DFT results

adsorbed Ta(HF)(NH)F4 species on the N-terminated (10-11) facet of ε-phase TaN / r²SCAN+rVV10//rev-vdW-DF2 (remark: the same calculation in rev-vdW-DF2 missed its lab check; a bond is so stretched that an adsorbate may be little more than its pieces; some starts fell apart, so it may be short-lived) / formation energy (against Ta(s), HF(g), NH3(g) and H2(g)) -9.73 eV
monoclinic (P21/c) Hf0.5Zr0.5O2 with Pb on 9.38% of the cation sites and compensating vacancies on 4.69% of the O sites, stress-free, one quasi-random Zr15Hf14Pb3O61 cell / r²SCAN+rVV10 / mean Born effective charge of Pb 3.31 e / mean Born effective charge of Hf 5.19 e / mean Born effective charge of Zr 5.29 e / mean Born effective charge of O -2.66 e
monolayer MoS2, after replacing 0.7 S per nm² by 2 O each, 1.40 nm² cell / RPBE//r²SCAN+rVV10 / shift of the vacuum level from the unmodified surface (against the potential deep in the slab) 0.34 eV
Mo1 Si2 (space group I4/mmm), vacancy-assisted Pt migration, on Si's site, paired with a vacancy of Si, rich limits set by the pure elements or spontaneous vacancies, ignoring other compounds / PBEsol on r²SCAN geometries (remark: the same calculation in r2SCAN missed its lab check; may not be converged with the cell's size; an upper bound; diffusion in real samples may be far faster) / activation energy of diffusion with equilibrium vacancies (Mo-rich) 2.32 eV / activation energy of diffusion with equilibrium vacancies (Si-rich) 3.23 eV